DFT results

[r2SCAN] Cu4CaSb2 (space group R-3m): free-carrier plasma frequency = 3.66 eV, rms Fermi velocity ⟨v_F²⟩^(1/2) = 6.06 ×10⁵ m/s, bulk resistivity × electron mean free path = 23.9 ×10⁻¹⁶ Ω m², lowest plasma frequency ω_p = 3.42 eV, largest principal value of ω_p = 3.78 eV, product of resistivity and electron mean free path along the most favourable axis = 22.4 ×10⁻¹⁶ Ω m²
[r2SCAN+rVV10] KTlSiSe3 (space group C2/m): ΔH_f = -0.84 eV atom⁻¹